First-principles data

## As-doped a-Ti0.50Si0.50/Si contact sample 10 (dopant on Si site 2, layer 1, coordination: 2 Ti + 2 Si)
HSE06 with spin–orbit coupling results
segregation energy from the bulk: -1.16 eV
shift of the electron barrier: -0.068 eV

## Si0.5Ge0.5 contacted by amorphous Ti0.33(Si,Ge)0.67 (sample 4) with Se in place of Ge at site 3 of plane 5 (neighboring atoms: 1 Ge, 3 Si)
r2SCAN (our DFT code, on VASP's structure, cells: 2) results
segregation energy from the bulk: -0.23 eV
shift of the electron barrier: -0.624 eV

## Si0.5Ge0.5 contacted by amorphous Ti0.50(Si,Ge)0.50 (sample 13) with Ga in place of Ge at site 3 of plane 5 (neighboring atoms: 1 Ge, 3 Si)
r2SCAN (VASP, relaxed) results
segregation energy from the bulk: -0.09 eV
shift of the electron barrier: 0.623 eV
volume added by the dopant: -3.49 Å³

## As_Si defect coordinated to 2 Ge and 2 Si at site 2 in plane 3 of Si0.5Ge0.5/a-Ti0.50(Si,Ge)0.50 junction sample 12
r2SCAN (VASP, relaxed) results
segregation energy from the bulk: -0.65 eV
shift of the electron barrier: -0.830 eV
volume added by the dopant: 3.01 Å³